DFT results

compound	case	method	remark	¹¹⁵In nuclear quadrupole coupling constant [MHz]	Voronoi spin population of the atom [electrons]
cubic In₂O₃	gallium–magnesium defect pair (Ga_In–Mg_In), charge 0, spin 1/2, on the In site with 6 O at a mean 2.18 Å and the In site with 6 O at a mean 2.19 Å, about C1 symmetry, nucleus: In with 6 O at 2.18 to 2.20 Å, 3.78 Å from the atom with the most spin	r²SCAN on HSE06 geometries	a lower, rearranged state exists	142	-0.002